formula & space group & case & method & remark & result \\
\hline
MgSnZn & Cmc2$_1$ & - & AM05 & doubtful & density of states N(E) averaged over approximately E$_F$ ± 0.4 eV 0.245 states/eV per atom \\
Sn3TiTe8 & R-3m & - & rev-vdW-DF2 & - & density of states N(E) averaged over approximately E$_F$ ± 0.4 eV 0.679 states/eV per atom \\
Pt2CuAl & P4/mmm & - & BEEF-vdW & - & density of states N(E) averaged over approximately E$_F$ ± 0.4 eV 0.210 states/eV per atom \\
GaHf$_5$Sb$_3$ & P6$_3$/mcm & - & BLYP & - & density of states N(E) averaged over approximately E$_F$ ± 0.4 eV 0.415 states/eV per atom \\
Cu$_2$Ga$_3$La & P6/mmm & gallium-site lead, 1 in every 18 substituted & vdW-DF-cx & - & density of states N(E) averaged over approximately E$_F$ ± 0.4 eV 0.339 states/eV per atom \\
AlSc$_6$Sn & P4/mmm & tin-site antimony, 1 in every 4 substituted & HSE & - & density of states N(E) averaged over approximately E$_F$ ± 0.4 eV 1.238 states/eV per atom \\
antiperovskite CCo$_3$Mg & - & magnesium-site copper, 25% Cu-doped & MGGAC & - & density of states N(E) averaged over approximately E$_F$ ± 0.4 eV 0.552 states/eV per atom; spin polarization around the Fermi energy -49.03 %; total spin magnetic moment of the cell 18.7 Bohr magnetons; highest spin moment of any atom 1.645 Bohr magnetons \\
CuMnSeTe & Cm & neutral copper-on-manganese antisite, 32-atom host supercell & HSE & - & density of states N(E) averaged over approximately E$_F$ ± 0.4 eV 0.399 states/eV per atom; spin polarization around the Fermi energy 6.64 %; total spin magnetic moment of the cell 4.065 Bohr magnetons; highest spin moment of any atom 4.354 Bohr magnetons \\